{"formula": "LuCuSi", "sg": "P63/mmc", "xc": "rSCAN", "DOS within ~0.4 eV of E_F [states/eV per atom]": 0.346}
{"formula": "W2B", "sg": "Pbcn", "xc": "PBEsol", "DOS within ~0.4 eV of E_F [states/eV per atom]": 0.413}
{"formula": "RhIrSi₂", "sg": "Pmn2₁, orthorhombic", "case": "superlattice, 2/2 stacking", "xc": "r2SCAN", "DOS within ~0.4 eV of E_F [states/eV per atom]": 0.307}
{"formula": "AgCuTh₂AsPO₂", "sg": "Pmm2, orthorhombic", "case": "superlattice, 1/1 stacking", "xc": "LDA", "DOS within ~0.4 eV of E_F [states/eV per atom]": 0.050}
{"formula": "Ba4ZnCd", "sg": "P4/nmm", "case": "2 + 2 superlattice", "xc": "HSE06", "DOS within ~0.4 eV of E_F [states/eV per atom]": 0.806}
{"formula": "TiHfZr₂Si₄", "sg": "Pm, monoclinic", "case": "superlattice, 1/1 stacking", "xc": "PBEsol", "DOS within ~0.4 eV of E_F [states/eV per atom]": 0.335}
{"formula": "AuTiGeSi", "sg": "P4/nmm, tetragonal", "xc": "PBEsol", "DOS within ~0.4 eV of E_F [states/eV per atom]": 0.521}
{"formula": "LaPdAlGa", "sg": "Amm2", "case": "1 + 1 superlattice", "xc": "r2SCAN-L", "DOS within ~0.4 eV of E_F [states/eV per atom]": 0.693}
{"formula": "PtCuSc₃", "sg": "P2/m, monoclinic", "case": "superlattice, 1/1 stacking", "xc": "r2SCAN", "DOS within ~0.4 eV of E_F [states/eV per atom]": 0.758}
{"formula": "Cu₃Ti₂", "sg": "I4/mmm, tetragonal", "xc": "PBEsol", "DOS within ~0.4 eV of E_F [states/eV per atom]": 0.868, "spin polarization near the Fermi level [%]": 1.70, "highest spin magnetic moment among all atomic sites [Bohr magnetons]": 0.286}
{"formula": "AlInSb₂", "sg": "P6₃mc, hexagonal", "xc": "PBEsol", "DOS within ~0.4 eV of E_F [states/eV per atom]": 0.416}
{"formula": "orthorhombic Cu2GeSe3", "sg": "Imm2", "xc": "LDA", "DOS within ~0.4 eV of E_F [states/eV per atom]": 0.204}
{"formula": "body-centered cubic tantalum", "xc": "HSE06", "DOS within ~0.4 eV of E_F [states/eV per atom]": 1.080}
{"formula": "Sc4AuCuAgCd", "sg": "R-3m", "case": "2 + 2 superlattice", "xc": "WC", "DOS within ~0.4 eV of E_F [states/eV per atom]": 0.942}
{"formula": "GaFeRuCr", "sg": "F4̄3m, cubic", "xc": "PBEsol", "DOS within ~0.4 eV of E_F [states/eV per atom]": 0.870, "spin polarization near the Fermi level [%]": 71.68, "highest spin magnetic moment among all atomic sites [Bohr magnetons]": 1.241}
{"formula": "AlCo₂ZrY", "sg": "Imm2, orthorhombic", "xc": "LDA", "DOS within ~0.4 eV of E_F [states/eV per atom]": 0.986}
{"formula": "GaNiFe₂", "sg": "F4̄3m, cubic", "xc": "MS-PBEl", "DOS within ~0.4 eV of E_F [states/eV per atom]": 0.511, "spin polarization near the Fermi level [%]": -9.92, "highest spin magnetic moment among all atomic sites [Bohr magnetons]": 2.744}
{"formula": "PdRu", "sg": "P-6m2", "case": "1 + 1 superlattice", "xc": "optB88-vdW", "DOS within ~0.4 eV of E_F [states/eV per atom]": 1.485}
{"formula": "MnTaO₂F₄", "sg": "P4/mmm, tetragonal", "case": "superlattice, 2/2 stacking", "xc": "r2SCAN", "remark": "not the ground state", "DOS within ~0.4 eV of E_F [states/eV per atom]": 0.221, "spin polarization near the Fermi level [%]": 64.46, "highest spin magnetic moment among all atomic sites [Bohr magnetons]": 3.477}
{"formula": "RhCoBaP₂", "sg": "I4̄m2, tetragonal", "xc": "AM05", "DOS within ~0.4 eV of E_F [states/eV per atom]": 0.749}
{"formula": "LaAu2Sn2", "sg": "P4/nmm", "xc": "PBEsol", "remark": "doubtful", "DOS within ~0.4 eV of E_F [states/eV per atom]": 0.375}
{"formula": "WIr2", "sg": "C2/m", "xc": "PBEsol", "DOS within ~0.4 eV of E_F [states/eV per atom]": 0.809}
{"formula": "Ga₆Ba₂SiGe", "sg": "Aem2, orthorhombic", "case": "superlattice, 2/2 stacking", "xc": "BEEF-vdW", "remark": "doubtful", "DOS within ~0.4 eV of E_F [states/eV per atom]": 0.309}
{"formula": "MgCdScN", "sg": "P2/c", "case": "2 + 2 superlattice", "xc": "LDA", "DOS within ~0.4 eV of E_F [states/eV per atom]": 0.696}